DFT results

Q: What does harmonic transition-state theory on RPBE//rev-vdW-DF2 give for RhCl(PF3)2(ads) → RhCl(PF3)(ads) + PF3(ads) on Rh(111) (remark: it probably has a faster way to split)?
A: The log10 of the forward rate constant in s⁻¹ (200 °C) is 12.3, the log10 of the forward rate constant in s⁻¹ (300 °C) is 12.5, the log10 of the forward rate constant in s⁻¹ (400 °C) is 12.6, the log10 of the backward rate constant in s⁻¹ (300 °C, per site at unit coverages) is 8.3 and the log10 of the reaction probability per collision from the gas (300 °C) is 0.0.

Q: What does harmonic transition-state theory on r²SCAN+rVV10//rev-vdW-DF2 give for SiH2Cl2(ads) → SiH2Cl(ads) + Cl(ads) on Si-terminated CoSi2(111) (remark: the same calculation in rev-vdW-DF2 missed its lab check on barriers)?
A: The log10 of the forward rate constant in s⁻¹ (200 °C) is 3.2, the log10 of the forward rate constant in s⁻¹ (300 °C) is 4.7, the log10 of the forward rate constant in s⁻¹ (400 °C) is 5.8, the log10 of the backward rate constant in s⁻¹ (300 °C, per site at unit coverages) is -3.1 and the log10 of the reaction probability per collision from the gas (300 °C) is -8.2.

Q: What does harmonic transition-state theory on rev-vdW-DF2 give for F loss from SiHF2* to give SiHF* and F* on the Si-terminated (10-11) facet of hexagonal-phase MoSi2 (remark: this method missed its lab check on barriers; the surface itself rearranges; a pose with a barely broken bond is lower)?
A: The log10 of the forward rate constant in s⁻¹ (200 °C) is 12.1, the log10 of the forward rate constant in s⁻¹ (300 °C) is 12.2 and the log10 of the forward rate constant in s⁻¹ (400 °C) is 12.3.

Q: What does harmonic transition-state theory on r²SCAN+rVV10//rev-vdW-DF2 give for the reaction SiH3N(CH3)2* → N(CH3)2* + SiH3* on Ni-terminated δ-Ni2Si(100) (axes b < a < c) (remark: the same calculation in rev-vdW-DF2 missed its lab check on barriers; it probably has a faster way to split)?
A: The log10 of the forward rate constant in s⁻¹ (200 °C) is 3.0, the log10 of the forward rate constant in s⁻¹ (300 °C) is 4.7, the log10 of the forward rate constant in s⁻¹ (400 °C) is 6.0, the log10 of the backward rate constant in s⁻¹ (300 °C, per site at unit coverages) is 1.2 and the log10 of the reaction probability per collision from the gas (300 °C) is 0.0.

Task: estimate the harmonic transition-state theory on r²SCAN+rVV10//rev-vdW-DF2 result for the reaction Mo((CH3)3CN)(N(CH3)2)* → Mo((CH3)3CN)* + N(CH3)2* on Mo(321) (remark: the same calculation in rev-vdW-DF2 missed its lab check on barriers; a ligand is bound by another atom than usual).
Answer: log10 of the forward rate constant in s⁻¹ (200 °C) 4.1, log10 of the forward rate constant in s⁻¹ (300 °C) 5.8 and log10 of the forward rate constant in s⁻¹ (400 °C) 7.0

Q: What does harmonic transition-state theory on rev-vdW-DF2 give for CH3CH2C* → CH3CHC* + H* on Co(0001) (remark: this method missed its lab check on barriers)?
A: The log10 of the forward rate constant in s⁻¹ (200 °C) is 7.7, the log10 of the forward rate constant in s⁻¹ (300 °C) is 8.6, the log10 of the forward rate constant in s⁻¹ (400 °C) is 9.2 and the log10 of the backward rate constant in s⁻¹ (300 °C, per site at unit coverages) is 8.4.

Task: estimate the harmonic transition-state theory on rev-vdW-DF2 result for the reaction CHNH2* → CHNH* + H* on Si-terminated tetragonal WSi2(112) (remark: this method missed its lab check on barriers; the surface itself rearranges).
Answer: log10 of the forward rate constant in s⁻¹ (200 °C) 5.7, log10 of the forward rate constant in s⁻¹ (300 °C) 7.1 and log10 of the forward rate constant in s⁻¹ (400 °C) 8.1

Task: estimate the harmonic transition-state theory on rev-vdW-DF2 result for the bond scission of adsorbed Ta(CH3O)3 that gives Ta(CH3O)2* and CH3O* on the Al-terminated (110) surface of Al3Ta (remark: this method missed its lab check on barriers).
Answer: log10 of the forward rate constant in s⁻¹ (200 °C) 5.7, log10 of the forward rate constant in s⁻¹ (300 °C) 7.1, log10 of the forward rate constant in s⁻¹ (400 °C) 8.0 and log10 of the backward rate constant in s⁻¹ (300 °C, per site at unit coverages) 8.7